Task: estimate the r2SCAN+rVV10 result for triclinic CaVBr5Cl in P1.
Answer: total magnetic moment per atom 0.12 Bohr magnetons per atom

Q: What does r2SCAN+rVV10 give for trigonal titanium tungsten chromium carbide (TiWCrC3) in P3m1?
A: The total magnetic moment per atom is 0.37 Bohr magnetons per atom.

Q: What does PBEsol give for rhombohedral Y2RuCo3 intermetallic in R-3m?
A: The total magnetic moment per atom is 0.37 Bohr magnetons per atom.

Task: estimate the PBEsol result for monoclinic magnesium vanadium oxide (MgVO2) in C2/m.
Answer: total magnetic moment per atom 0.00 Bohr magnetons per atom

Task: estimate the PBEsol+U result for Au2CrO2 in P-3m1 (on the lattice of Ag2CrO2).
Answer: total magnetic moment per atom 0.54 Bohr magnetons per atom

Q: What does LDA+U give for orthorhombic barium copper oxide (BaCu3O4) in Cmmm?
A: The total magnetic moment per atom is 0.00 Bohr magnetons per atom.

Q: What does HSE06 give for monoclinic bismuth iron oxide (BiFeO3) in Pm (remark: not the ground state)?
A: The total magnetic moment per atom is 1.00 Bohr magnetons per atom.
Experiment gives BiFeO3 (perovskite) a saturation moment per atom of 0.01 μB (in a saturating field, 5 K, weak ferromagnetism of canted antiferromagnet, epitaxial film, SQUID magnetometry).

Q: What does optB88-vdW give for trigonal Mn2NiPt9 intermetallic in P-3m1?
A: The total magnetic moment per atom is 0.78 Bohr magnetons per atom.